Within r²SCAN+rVV10, Tl2AgVS4 (C2/c, no. 15) is found to have a ΔEf of -0.66 eV/atom.